[harmonic transition-state theory on r2SCAN+rVV10//rev-vdW-DF2] the reaction N2O* → N2* + O* on Ru(0001) precovered with 2.9 PF3 per nm², 1.02 nm² cell (remark: the same calculation in rev-vdW-DF2 missed its lab check on clean surfaces' barriers): decadic logarithm of the forward rate coefficient in s⁻¹ at 200 °C = 11.3, decadic logarithm of the forward rate coefficient in s⁻¹ at 300 °C = 11.6, decadic logarithm of the forward rate coefficient in s⁻¹ at 400 °C = 11.7, log10 of the backward rate constant in site⁻¹ s⁻¹ at 300 °C and unit coverages = -15.4, log10 of the reactive sticking probability at 300 °C, assuming no blocking by the layer = 0.0
[harmonic transition-state theory on r2SCAN+rVV10//rev-vdW-DF2] hfacH* → hfac* + H* on Ir(100), Hhfac: hexafluoroacetylacetone (enol), hfac: hexafluoroacetylacetonate (remark: the same calculation in rev-vdW-DF2 missed its lab check on barriers): decadic logarithm of the forward rate coefficient in s⁻¹ at 200 °C = 5.6, decadic logarithm of the forward rate coefficient in s⁻¹ at 300 °C = 7.0, decadic logarithm of the forward rate coefficient in s⁻¹ at 400 °C = 8.0, log10 of the backward rate constant in site⁻¹ s⁻¹ at 300 °C and unit coverages = 3.8, log10 of the reaction probability per incident gas molecule at 300 °C = 0.0
[harmonic transition-state theory on optB88-vdW//rev-vdW-DF2] the reaction MoCl5* → MoCl4* + Cl* on Mo(110) precovered with 14.3 Al per nm², 1.12 nm² cell (remark: the same calculation in rev-vdW-DF2 missed its lab check on clean surfaces' barriers; it may split as it lands; may be too fast, as any rise to the separated fragments isn't counted): decadic logarithm of the forward rate coefficient in s⁻¹ at 200 °C = 12.2, decadic logarithm of the forward rate coefficient in s⁻¹ at 300 °C = 12.3, decadic logarithm of the forward rate coefficient in s⁻¹ at 400 °C = 12.3
[harmonic transition-state theory on RPBE//rev-vdW-DF2] HCOOH* dissociation into HCO* and OH* on Rh(211) with 9.4 preadsorbed CO per nm², surface cell area 1.07 nm² (remark: the reactant is unbound in this method, so this means little): decadic logarithm of the forward rate coefficient in s⁻¹ at 200 °C = -13.5, decadic logarithm of the forward rate coefficient in s⁻¹ at 300 °C = -8.9, decadic logarithm of the forward rate coefficient in s⁻¹ at 400 °C = -5.8